{"formula": "zincblende gallium arsenide", "sg": "No. 216", "case": "H–vacancy complex (H_{i}–V_{Ga}), charge 0, spin 1, about Cs symmetry, nucleus: As with 3 Ga at 2.44 to 2.46 Å, with the most spin, mean of 2 alike", "xc": "r²SCAN on HSE06 geometries", "remark": "the ground state is unsure", "quadrupole coupling constant e²qQ/h of ⁷⁵As [MHz]": 48.1, "N↑ − N↓ in the atom's Voronoi cell [electrons]": 0.381}